Calculated properties

| Formula | Space group | System | Functional | Unit cell dimension a [Å] | Length of lattice vector c [Å] | Calculated density [g/cm³] | Nearest-neighbor distance averaged over all atoms [Å] | Minimum first-shell distance around B [Å] | Distance from B to its farthest first-shell neighbor [Å] | expt. |
|---|---|---|---|---|---|---|---|---|---|---|
| BN | P-6m2, #187 | +1.5% isotropic strain within the (0001) plane | rev-vdW-DF2 | 2.548 | 6.481 | 2.261 | 1.471 | 1.471 | 1.471 | unstrained BN (phase not stated): density 2.2 g/cm³ (293 K); unstrained BN (α, hexagonal, P-6m2): a = 2.504, c = 6.661 Å |